Computed values

Rb3Na5Ti4O12 (space group Cm), gap: G0W0; the Bethe-Salpeter equation (on r2SCAN's bands); S1 exciton binding energy (BSE): 1.791 eV; energy separation from S1 to the first bright excitonic state: 0.000 meV; energy difference ΔE between the first non-dark singlet state and the lowest singlet state: 0.000 meV; total oscillator strength density of the lowest-lying bright exciton: 0.15 per nm³; oscillator strength f of the lowest-energy bright exciton, maximized over light polarization: 0.4 per nm³; exciton singlet–triplet splitting: 58.8 meV
N3O5F (space group P1); the Bethe-Salpeter equation (on r2SCAN's bands); S1 exciton binding energy (BSE): 3.830 eV; energy separation from S1 to the first bright excitonic state: 2123 meV; total oscillator strength density of the lowest-lying bright exciton: 0.13 per nm³; oscillator strength f of the lowest-energy bright exciton, maximized over light polarization: 0.4 per nm³; exciton energy difference E(S1) − E(T1): 878.1 meV
TiP2S6 (space group R3); the Bethe-Salpeter equation (on r2SCAN's bands); S1 exciton binding energy (BSE): 0.357 eV; energy separation from S1 to the first bright excitonic state: 40 meV; total oscillator strength density of the lowest-lying bright exciton: 1.61 per nm³; oscillator strength f of the lowest-energy bright exciton, maximized over light polarization: 2.4 per nm³; exciton singlet–triplet splitting: 98.2 meV
calcium hydride chloride (CaHCl) (space group P63/mmc); the Bethe-Salpeter equation (on r2SCAN's bands); S1 exciton binding energy (BSE): 0.449 eV; energy difference ΔE between the first non-dark singlet state and the lowest singlet state: 201 meV; exciton singlet–triplet splitting: 45.5 meV
Na2SrBe2H8 (space group R-3m); the Bethe-Salpeter equation (on r2SCAN's bands); S1 exciton binding energy (BSE): 0.964 eV; energy separation from S1 to the first bright excitonic state: 0.000 meV; total oscillator strength density of the lowest-lying bright exciton: 4.96 per nm³; oscillator strength f of the lowest-energy bright exciton, maximized over light polarization: 7.4 per nm³; exciton singlet–triplet splitting: 225.0 meV
AlSn2Cl7 (space group P31m); the Bethe-Salpeter equation (on r2SCAN's bands); S1 exciton binding energy (BSE): 0.709 eV; energy separation from S1 to the first bright excitonic state: 257 meV; total oscillator strength density of the lowest-lying bright exciton: 0.30 per nm³; oscillator strength f of the lowest-energy bright exciton, maximized over light polarization: 0.9 per nm³; exciton singlet–triplet splitting: 491.8 meV
Rb2InAlF6 (space group Fm-3m); the Bethe-Salpeter equation (on r2SCAN's bands); S1 exciton binding energy (BSE): 1.420 eV; energy separation from S1 to the first bright excitonic state: 0.000 meV; total oscillator strength density of the lowest-lying bright exciton: 10.55 per nm³; exciton singlet–triplet splitting: 1732.0 meV
Li3SiB3O8 (space group P2), gap: G0W0; the Bethe-Salpeter equation (on r2SCAN's bands); S1 exciton binding energy (BSE): 0.863 eV; energy difference ΔE between the first non-dark singlet state and the lowest singlet state: 0.000 meV; exciton singlet–triplet splitting: 84.9 meV
Na2PdP2O7 (space group Imm2); the Bethe-Salpeter equation (on r2SCAN's bands); S1 exciton binding energy (BSE): 2.690 eV; energy difference ΔE between the first non-dark singlet state and the lowest singlet state: 252 meV; exciton singlet–triplet splitting: 570.4 meV
sodium hydrosulfide (NaHS) (space group R3m); the Bethe-Salpeter equation (on r2SCAN's bands); S1 exciton binding energy (BSE): 0.581 eV; energy separation from S1 to the first bright excitonic state: 0.000 meV; total oscillator strength density of the lowest-lying bright exciton: 3.71 per nm³; oscillator strength f of the lowest-energy bright exciton, maximized over light polarization: 5.6 per nm³
Rb2Ge2O5 (space group R32), gap: G0W0; the Bethe-Salpeter equation (on r2SCAN's bands); S1 exciton binding energy (BSE): 1.212 eV; energy separation from S1 to the first bright excitonic state: 0.000 meV; energy difference ΔE between the first non-dark singlet state and the lowest singlet state: 0.000 meV; total oscillator strength density of the lowest-lying bright exciton: 0.69 per nm³; oscillator strength f of the lowest-energy bright exciton, maximized over light polarization: 1.0 per nm³; exciton singlet–triplet splitting: 294.4 meV
boron nitride (BN) (space group P-6m2); the Bethe-Salpeter equation (on r2SCAN's bands); S1 exciton binding energy (BSE): 0.842 eV; energy separation from S1 to the first bright excitonic state: 0.000 meV; exciton singlet–triplet splitting: 102.2 meV; vs measured: BN (hBN, P63/mmc): exciton binding energy 149 meV (single crystal, optical absorption and cathodoluminescence)
Li2CuVS4 (space group P-42m), gap: HSE06; the Bethe-Salpeter equation (on r2SCAN's bands); S1 exciton binding energy (BSE): 1.188 eV; energy separation from S1 to the first bright excitonic state: 328 meV; energy difference ΔE between the first non-dark singlet state and the lowest singlet state: 201 meV; total oscillator strength density of the lowest-lying bright exciton: 0.11 per nm³; oscillator strength f of the lowest-energy bright exciton, maximized over light polarization: 0.2 per nm³; exciton singlet–triplet splitting: 120.3 meV
Na3LiW2O8 (space group P1), gap: G0W0; the Bethe-Salpeter equation (on r2SCAN's bands); S1 exciton binding energy (BSE): 1.958 eV; energy separation from S1 to the first bright excitonic state: 346 meV; energy difference ΔE between the first non-dark singlet state and the lowest singlet state: 180 meV; total oscillator strength density of the lowest-lying bright exciton: 0.13 per nm³; oscillator strength f of the lowest-energy bright exciton, maximized over light polarization: 0.4 per nm³; exciton singlet–triplet splitting: 414.5 meV
HgNbO3 (space group I4122), gap: HSE06; the Bethe-Salpeter equation (on r2SCAN's bands); S1 exciton binding energy (BSE): 0.355 eV; energy separation from S1 to the first bright excitonic state: 26 meV; energy difference ΔE between the first non-dark singlet state and the lowest singlet state: 0.000 meV; total oscillator strength density of the lowest-lying bright exciton: 0.44 per nm³; oscillator strength f of the lowest-energy bright exciton, maximized over light polarization: 0.7 per nm³; exciton singlet–triplet splitting: 40.0 meV
rubidium dihydrogen phosphate (RbH2PO4) (space group P1), gap: G0W0; the Bethe-Salpeter equation (on r2SCAN's bands); S1 exciton binding energy (BSE): 1.442 eV; energy separation from S1 to the first bright excitonic state: 791 meV; exciton singlet–triplet splitting: 194.2 meV
vacancy-ordered double perovskite rubidium hexabromostannate, gap: G0W0; the Bethe-Salpeter equation (on r2SCAN's bands); S1 exciton binding energy (BSE): 0.567 eV; energy of the first bright exciton relative to the lowest singlet: 476 meV; exciton singlet–triplet splitting: 140.0 meV
rhombohedral potassium iodate, gap: G0W0; the Bethe-Salpeter equation (on r2SCAN's bands); S1 exciton binding energy (BSE): 0.534 eV; energy separation from S1 to the first bright excitonic state: 0.000 meV; total oscillator strength density of the lowest-lying bright exciton: 2.41 per nm³; oscillator strength f of the lowest-energy bright exciton, maximized over light polarization: 3.6 per nm³; exciton singlet–triplet splitting: 416.9 meV
antimony tribromide (SbBr3) (space group P63/mmc); the Bethe-Salpeter equation (on r2SCAN's bands); S1 exciton binding energy (BSE): 0.710 eV; energy separation from S1 to the first bright excitonic state: 387 meV; total oscillator strength density of the lowest-lying bright exciton: 1.91 per nm³; oscillator strength f of the lowest-energy bright exciton, maximized over light polarization: 5.7 per nm³; exciton singlet–triplet splitting: 641.7 meV
SbS3F5 (space group P1); the Bethe-Salpeter equation (on r2SCAN's bands); S1 exciton binding energy (BSE): 0.591 eV; exciton singlet–triplet splitting: 8.3 meV
antimony trioxide (Sb2O3) (space group Ama2); the Bethe-Salpeter equation (on r2SCAN's bands); S1 exciton binding energy (BSE): 0.606 eV; energy separation from S1 to the first bright excitonic state: 0.000 meV; exciton singlet–triplet splitting: 626.2 meV
K2O (space group Fm-3m); the Bethe-Salpeter equation (on r2SCAN's bands); S1 exciton binding energy (BSE): 0.804 eV
SnN2H2 (space group I-42d); the Bethe-Salpeter equation (on r2SCAN's bands); S1 exciton binding energy (BSE): 0.339 eV; energy separation from S1 to the first bright excitonic state: 0.000 meV; total oscillator strength density of the lowest-lying bright exciton: 0.64 per nm³; exciton singlet–triplet splitting: 62.8 meV
GaAlI2Cl2 (space group Fmm2); the Bethe-Salpeter equation (on r2SCAN's bands); S1 exciton binding energy (BSE): 0.891 eV; energy separation from S1 to the first bright excitonic state: 0.000 meV; total oscillator strength density of the lowest-lying bright exciton: 5.19 per nm³; oscillator strength f of the lowest-energy bright exciton, maximized over light polarization: 15.6 per nm³; exciton singlet–triplet splitting: 641.8 meV